Simulation summary

formula & space group & theory & result \\
\hline
FeH$_{3}$La & Pm$\bar{3}$m, No. 221 & DFT-r2SCAN & largest atom-resolved magnetic moment 1.82 μB; J$_{s}$ 0.00 T; absolute value of the spin polarization at E$_{F}$ 0.0 %; energy of the lowest non-ferromagnetic order relative to the ferromagnetic state -60.5 meV per magnetic atom \\
CuMnO$_{6}$V & P3, No. 143 & DFT-r2SCAN & largest atom-resolved magnetic moment 2.18 μB; J$_{s}$ 0.14 T; energy of the lowest non-ferromagnetic order relative to the ferromagnetic state -188 meV per magnetic atom \\
BaCaGd2O5 & Cmcm, #63 & DFT-PBE & largest atom-resolved magnetic moment 6.76 μB; J$_{s}$ 0.00 T; energy of the lowest non-ferromagnetic order relative to the ferromagnetic state -5 meV per magnetic atom \\
O$_{4}$VW & I4$_{1}$md, No. 109 & r2SCAN+U & largest atom-resolved magnetic moment 1.55 μB; J$_{s}$ 0.53 T; energy of the lowest non-ferromagnetic order relative to the ferromagnetic state 4.6 meV per magnetic atom \\